Calculations on Na2CaP2O7 (P-1) with r²SCAN yield a ρ of 2.74 g/cm^3, an E_hull (compound itself excluded from the hull) of 1 meV atom⁻¹ and a cohesive energy of the solid of 5.26 eV per atom. Calculations on MgIrSb (F-43m) with r²SCAN yield a ρ of 9.35 g/cm^3, an E_hull (compound itself excluded from the hull) of 12 meV atom⁻¹, a cohesive energy of the solid of 4.24 eV per atom and a D(EF) of 0.57 per eV per atom. With r²SCAN, we obtain for Al2 Ba1 Pd3 (P6/mmm, hexagonal) a ρ of 7.32 g/cm^3, an E_hull (compound itself excluded from the hull) of 19 meV atom⁻¹, a cohesive energy of the solid of 4.39 eV per atom and a D(EF) of 0.26 per eV per atom. With r2SCAN+rVV10, we obtain for Hf1 N1 Sc2 (Immm, orthorhombic) a ρ of 6.53 g/cm^3, an E_hull (compound itself excluded from the hull) of 103 meV atom⁻¹, a cohesive energy of the solid of 6.01 eV per atom and a D(EF) of 0.80 per eV per atom. Calculations on Al3 Ga28 O48 Sb1 (P1, triclinic) with r2SCANh yield a ρ of 5.79 g/cm^3 and an E_hull (compound itself excluded from the hull) of 34 meV atom⁻¹. With r2SCAN+rVV10, we obtain for Pb5 S4 Te1 (R3̄m, rhombohedral) a ρ of 7.74 g/cm^3, an E_hull (compound itself excluded from the hull) of 14 meV atom⁻¹ and a cohesive energy of the solid of 3.63 eV per atom. With r²SCAN, we obtain for Co4 Mn1 Ta1 (F4̄3m, cubic) a ρ of 10.62 g/cm^3, an E_hull (compound itself excluded from the hull) of 36 meV atom⁻¹, a cohesive energy of the solid of 5.17 eV per atom and a D(EF) of 0.85 per eV per atom. Calculations on Mn2NbS6 (R-3) with r2SCAN+rVV10 yield a ρ of 3.93 g/cm^3, an E_hull (compound itself excluded from the hull) of 74 meV atom⁻¹, a cohesive energy of the solid of 4.45 eV per atom and a D(EF) of 0.35 per eV per atom. Calculations on O72 Ta1 W5 Y36 (P1̄, triclinic) with r²SCAN yield a ρ of 5.88 g/cm^3, an E_hull (compound itself excluded from the hull) of 5 meV atom⁻¹, a cohesive energy of the solid of 7.15 eV per atom and a D(EF) of 0.20 per eV per atom. With r²SCAN, we obtain for Rb8Li8Mg7VO16 (P1) a ρ of 3.50 g/cm^3, an E_hull (compound itself excluded from the hull) of 133 meV atom⁻¹ and a cohesive energy of the solid of 4.07 eV per atom. Calculations on Bi1 Ir1 O4 (P2₁/c, monoclinic) with r²SCAN yield a ρ of 10.18 g/cm^3, an E_hull (compound itself excluded from the hull) of 29 meV atom⁻¹, a cohesive energy of the solid of 4.45 eV per atom and a D(EF) of 0.43 per eV per atom. Calculations on Sr15Cu8PdO24 (C2) with r2SCAN+U yield a ρ of 5.59 g/cm^3 and an E_hull (compound itself excluded from the hull) of 46 meV atom⁻¹. With r2SCAN+rVV10, we obtain for PtIn17Se27 (R3) a ρ of 6.08 g/cm^3, an E_hull (compound itself excluded from the hull) of 18 meV atom⁻¹, a cohesive energy of the solid of 3.40 eV per atom and a D(EF) of 0.13 per eV per atom. With r²SCAN, we obtain for O48 Pb16 Ru1 Ti15 (I4mm, tetragonal) a ρ of 7.82 g/cm^3, an E_hull (compound itself excluded from the hull) of 10 meV atom⁻¹ and a cohesive energy of the solid of 5.68 eV per atom. With r2SCAN+rVV10, we obtain for Ag1 Cs1 Te1 (Pmma, orthorhombic) a ρ of 5.16 g/cm^3, an E_hull (compound itself excluded from the hull) of 43 meV atom⁻¹ and a cohesive energy of the solid of 2.88 eV per atom. Experiment gives HfS2 (P-3m1) a density of 6.03 g/cm³. With r2SCAN+rVV10, we obtain for 1T-HfS₂ (P3̄m1, trigonal) a ρ of 6.02 g/cm^3, an E_hull (compound itself excluded from the hull) of -87 meV atom⁻¹ and a cohesive energy of the solid of 6.10 eV per atom.